Simulation summary

Within LC-ωPBE, CsRbPdH4 [Pmmm] is found to have a bulk modulus B of 14 GPa.
Within r²SCAN, ZrWC [P-62m, #189] is found to have a mean atomic volume of 13.4 Å³/atom.
Within PET-OMat-S+D3(BJ) (machine-learned potential), PtSeSO8 [Cm, #8] (+0.8% biaxial strain in the (010) plane) is found to have a mean atomic volume of 14.1 Å³/atom.
SbRh3 [Pm-3m, #221] (-2.4% biaxial strain in the (001) plane) was studied in WC+SOC, where its density of electronic states g(E) within roughly 0.2 eV on either side of the Fermi level equals 0.580 states/eV per atom and its average Fermi velocity equals 3.340 10⁵ m/s.
Within HSE12s, Ga2AlBP4 [R3m, #160] (-2.25% biaxial strain in the (11-20) plane) is found to have a theoretical Eg^dir of 1.505 eV.
AgCuO2 [Pmna, #53] was studied in rMS-RPBEl, where its density of electronic states g(E) within roughly 0.2 eV on either side of the Fermi level equals 0.478 states/eV per atom.
Within HISS, LaIBr2 [Cmc21, #36] is found to have a theoretical VBM–CBM gap of 3.97 eV.
In2PAs [C2/m, #12] was studied in r²SCAN (remark: doubtful), where its conduction-band effective mass equals 0.06 m0.
Within WC, LaAgIn5 [P4/mmm, #123] is found to have a density of electronic states g(E) within roughly 0.4 eV on either side of the Fermi level of 0.427 states/eV per atom.
TaIr [I41/amd, #141] was studied in r²SCAN, where its formation enthalpy equals -0.57 eV/atom.
Within optB88-vdW, LaGaSe2 [Pmn21, #31] (remark: doubtful: it includes the strain energy of another functional's geometry) is found to have a formation enthalpy of -1.45 eV/atom.
LaScIn2N4 [Cmmm, #65] was studied in LDA, where its density of electronic states g(E) within roughly 0.2 eV on either side of the Fermi level equals 0.075 states/eV per atom.